Simulation summary

Calculations on the (0001) surface of Pt₂Ag intermetallic in P3̄m1 (d_slab = 14.0 Å) with DFT-PBEsol yield an average DOS within approximately ±0.2 eV of the Fermi level of 0.938 states/eV per atom.

Calculations on the (100) surface of SrPd₂ZnAl intermetallic in I4̄m2 (d_slab = 8.3 Å) with DFT-HSE06 yield an average DOS within approximately ±0.2 eV of the Fermi level of 0.411 states/eV per atom.

Calculations on the (110) surface of FeCo₄ intermetallic in I4/m (d_slab = 13.2 Å) with DFT-PBEsol yield an average DOS within approximately ±0.2 eV of the Fermi level of 1.151 states/eV per atom, a spin polarisation near the Fermi level of -73.29 % and a maximum local spin moment of 2.663 μB.

Calculations on the (10-10) surface of Nb2RuCo3 in P63/mmc (12.4 Å film) with DFT-r2SCAN yield an average DOS within approximately ±0.2 eV of the Fermi level of 1.054 states/eV per atom, a spin polarisation near the Fermi level of -15.98 % and a maximum local spin moment of 1.802 μB.